formula & method & remark & grain boundary energy [J/m²] \\
\hline
Σ43 (761)[-111] symmetric tilt grain boundary in fcc Al & RPBE & the same calculation in r2SCAN missed its lab check & 0.375 \\
asymmetric 46.4° grain boundary (12 -11 5)/(16 -3 -5) (Σ29) in bcc W & PBEsol & not checked against measurements & 2.68 \\
the asymmetric 24.7° tilt grain boundary about [110], (-6 6 5)/(-7 7 1) in fcc Cu & r2SCAN & not checked against measurements; a lower structure may exist; may depend on the cell's size & 0.87 \\
the Σ27 (552)[1-10] symmetric tilt grain boundary in fcc Ir & RPBE & the same calculation in r2SCAN missed its lab check & 1.368 \\
the (22-43)[1-100] symmetric tilt grain boundary in hcp Os & PBEsol & the same calculation in r2SCAN missed its lab check & 2.785 \\
Σ51 (117)[1-10] symmetric tilt grain boundary in fluorite CoSi2 & RPBE & not checked against measurements; may include another fault beside the boundary; a lower structure may exist; may depend on the cell's size & 0.905 \\
Σ31 (651)[-111] symmetric tilt grain boundary in fcc Rh & RPBE & the same calculation in r2SCAN missed its lab check & 1.284 \\
Σ41 (540)[001] symmetric tilt grain boundary in diamond-cubic Si & PBEsol & not checked against measurements; may depend on the cell's size & 0.542 \\